Simulation summary

aqueous [Si(C2H3O2)2(OH)4]²⁻, octahedral, singlet, ligand bound by 2 carboxyl O; ligand, in any protonation state: acetate
functional: B3LYP-D4/C-PCM with no outer waters
minimum Si–O_carboxyl bond distance: 1.996 angstrom
length of the longest silicon–carboxyl oxygen bond: 2.008 angstrom
shortest Si–OH bond length: 1.721 angstrom
longest Si–O(hydroxide) bond length: 1.749 angstrom

[Si(C<sub>2</sub>H<sub>3</sub>O<sub>2</sub>)<sub>2</sub>(OH)<sub>3</sub>]⁻(aq), trigonal bipyramidal, singlet, ligand bound by 2 carboxyl O; ligand, in any protonation state: acetate
functional: B3LYP-D4/C-PCM with no outer waters
minimum Si–O_carboxyl bond distance: 1.841 angstrom
length of the longest silicon–carboxyl oxygen bond: 1.879 angstrom
shortest Si–OH bond length: 1.656 angstrom
longest Si–O(hydroxide) bond length: 1.670 angstrom